| crystal | symmetry | method | result | experiment |
|---|---|---|---|---|
| defect chalcopyrite CdAl2Se4 | - | PBE | density 4.28 g/cm³; energy above competing phases -22 meV/atom; cohesive energy 3.40 eV/atom | density 4.54 g/cm³ (tetragonal, chalcopyrite type, calculated from X-ray cell) |
| Li5BiS4 | Aem2, orthorhombic | r²SCAN+rVV10 | density 3.37 g/cm³; energy above competing phases 31 meV/atom; cohesive energy 3.52 eV/atom | - |
| SrN | C2/m, monoclinic | r2SCAN | density 3.95 g/cm³; energy above competing phases -11 meV/atom; cohesive energy 3.97 eV/atom | - |
| ScAu4 | I4/m, tetragonal | PBE | density 15.26 g/cm³; energy above competing phases -36 meV/atom; cohesive energy 3.82 eV/atom; states at Fermi level 0.31 per eV per atom | - |